DFT results

B1WC predicts that CaSe (P6<sub>3</sub>/mmc, No. 194) has a cell volume per atom of 25.7 Å³ per atom.
LAK gives Ba<sub>2</sub>PbMoO<sub>6</sub> (C2/m, No. 12) (remark: doubtful: it includes the strain energy of another functional's geometry) a formation energy of -2.53 eV/atom.
AM05 predicts that VRh (Pmma, No. 51) (on the lattice of NbRh) has a magnetic moment of 0.39 μB/atom.
r2SCAN predicts that TiAg<sub>5</sub> (P4/mmm, No. 123) has a density ρ of 9.390 g/cc, an average nearest-neighbor distance of 2.891 Å, a lattice constant a of 2.916 Å, a unit-cell parameter c of 12.21 Å and an average distance from the Ti site to its 12 nearest neighbors of 2.900 Å.
PET-OMat-S (machine-learned potential) gives ZrCo<sub>5</sub> (F-43m, No. 216) a min. optical phonon freq. at Γ (imag. as negative) of 101.6 1/cm.
HISS+SOC gives Zn<sub>2</sub>HfZrN<sub>4</sub> (P2/m, No. 10) (remark: without LO-TO splitting) a highest optical phonon frequency at Γ of 696 1/cm.
PET-OMat-S (machine-learned potential) predicts that Ni<sub>6</sub>AlTe<sub>2</sub> (I4mm, No. 107) has a cell volume per atom of 14.6 Å³ per atom.
LDA+U gives Ag<sub>2</sub>CrS<sub>2</sub>F (P-3m1, No. 164) (spins parallel) a calculated band-gap energy of 0.20 eV.
PBEsol gives Ti<sub>3</sub>HfSSe<sub>7</sub> (Cm, No. 8) a density of electronic states g(E) within roughly 0.4 eV on either side of the Fermi level of 0.309 states/eV per atom.
LDA gives Li<sub>2</sub>NbVS<sub>4</sub> (P-6m2, No. 187) a hole conductivity effective mass (directional harmonic mean) of 0.811 m_e, a Hill shear modulus of 67.03 GPa, an E<sub>Hill</sub> of 162.6 GPa, an elastic stiffness coefficient c<sub>11</sub> of 213.1 GPa and an elastic stiffness coefficient c<sub>12</sub> of 56.03 GPa.
PBEsol predicts that CdMoN2 (P63mc) (-1.5% uniaxial strain along [0001]) has a cell volume per atom of 11.6 Å³ per atom.
r2SCAN gives Ti<sub>2</sub>CoRuSi<sub>2</sub> (R3m, No. 160) a density ρ of 5.584 g/cc, an average nearest-neighbor distance of 2.448 Å, a lattice constant a of 4.152 Å, a unit-cell parameter c of 18.64 Å and an average distance from the Ru site to its 7 nearest neighbors of 2.496 Å.
r²SCAN0 gives CsGdSeS (P2/m, No. 10) a magnetic moment of 1.75 μB/atom.
PBEsol predicts that FeMnPtPd2Ni3 (Pm) (at 3 GPa) has a cell volume per atom of 12.5 Å³ per atom.
r2SCAN predicts that AlSc7N8 (R-3m) has a cell volume per atom of 11.1 Å³ per atom.
r2SCAN gives Li<sub>3</sub>TaO<sub>4</sub> (I-43m, No. 217) (remark: doubtful: the cell isn't fully relaxed) an E<sub>onset</sub> (α = 10 μm⁻¹) of 5.659 eV, a reflectance at 589 nm of 11.25 %, a refractive index at a wavelength of 589 nm of 2.010, a k (589 nm) of 0.000, a refractive index at a wavelength of 193 nm of 2.792 and a k (193 nm) of 1.493.